Calculated properties

crystal & space group & system & lab value & method & remark & result \\
\hline
CdZnSbAs & No. 29 & - & - & r2SCAN & - & shear modulus 30 GPa; Young's modulus of elasticity 76 GPa \\
wolframite-type NiMoO₄ & - & - & NiMoO4 (C2/m): formation enthalpy = -251.3 kcal/mol, or -1.816 eV/atom (298 K) & r²SCAN+U & - & E_form -1.74 eV/atom \\
HgS & No. 152 & wavelength: 193 & electronic permittivity = 7.9 (α, along c) & HSE06 with independent particles & - & HSE06 absorption coefficient at 193 nm 107.78 per μm; ε_∞ (HSE06-IPA) 5.62; Abbe number from the HSE06 band structure 13.1 \\
Sr₃NdO₄ & No. 221 & - & - & r2SCAN & - & volume per atom 16.7 Å³/atom \\
Fe₂Co & No. 139 & - & - & G₀W₀@PBEsol & - & electron lifetime at 2 eV (G0W0 on PBEsol) 3.4 fs; PBEsol+G₀W₀ inelastic mean free path (IMFP) of 2 eV electrons 1.2 nm; PBEsol+G₀W₀ inelastic mean free path (IMFP) of 5 eV electrons 1.2 nm; PBEsol+G0W0 quasiparticle lifetime of holes 2 eV below the Fermi level 5.2 fs; hole IMFP at 2 eV from PBEsol-based G0W0 1.0 nm; PBEsol-based G₀W₀ electron inelastic mean free path ratio (majority over minority spin) at 2 eV 22.0 \\
Sr₂GaSbO₆ & No. 148 & - & - & HSE06 & - & E_form -2.28 eV/atom \\
BaSi₂ & No. 191 & - & - & r2SCAN & - & net magnetic moment μ 0.00 μ_B/atom \\
HfTe₄ & No. 124 & - & - & r²SCAN+rVV10 & - & shear modulus 25 GPa; Young's modulus of elasticity 60 GPa \\
MgRu2RhIr2 & P4mm & - & - & r2SCAN & - & E_form -0.07 eV/atom \\
Te₈S & No. 5 & temperature: 600, bands: hse06, carriers: holes, doping: 19 & - & AMSET without the carriers' screening of phonons (r²SCAN's bands fitted to HSE06's, with spin-orbit coupling) & - & ratio of POP to total scattering rate for holes in the pristine crystal at T = 600 K 75 %; intrinsic hole–polar-phonon scattering rate at 600 K 56.4 per ps; σ (p = 10¹⁹ cm⁻³, 600 K, AMSET) 102 S/cm; AMSET thermopower at 600 K for 10¹⁹ cm⁻³ hole doping 328 uV/K \\
Mg5PdSi & P4/mmm & - & - & r2SCAN & - & intermediate principal plasma energy normalized to the largest 1; solar absorptivity of a planar surface 41 %; visible light transmission (VLT) at 10 nm film thickness 23 %; LSPR quality factor −ε′/ε″ (λ = 300 nm) 0.80; reflectance at 300 nm 60 %; difference in %R between polarizations (λ = 300 nm) 2 points \\
α-P₃N₅ & No. 15 & wavelength: 248, thickness: 2000, diameter: 50, bias: 3, gap: HSE06, bands: semilocal, shift: -0.42 & - & HSE06, with a shift set by hand & with an input set by hand & theoretical bandgap of the photodiode absorber 4.64 eV \\
Ba₄Zn₄Sn₁₉ & No. 217 & temperature: 600, bands: hse06, carriers: holes, doping: 19 & - & r²SCAN's bands fitted to HSE06's (with spin-orbit coupling) & - & SOC-included HSE06 gap of the input bands 0.35 eV \\
Mg₄BeSi₁₀O₂₅ & No. 13 & - & - & r2SCAN & - & theoretical energy gap 5.71 eV \\
MgBeNF & R-3m & - & - & rev-vdW-DF2 & - & net magnetic moment μ 0.00 μ_B/atom \\
AcScO₃ & No. 167 & - & - & r²SCANh & - & E_form -3.85 eV/atom \\